Simulation summary

amorphous InGaZnO4 of low density (5.53 g/cm³), O atom (bonded to 2 In and 2 Zn at 2.02 to 2.32 Å), defect-free, quenched sample 7 | r2SCAN (remark: such values missed their lab check; a learned potential made the glass) | ¹⁷O quadrupolar coupling constant C_Q -2.81 MHz | electric-field-gradient (EFG) asymmetry η 0.86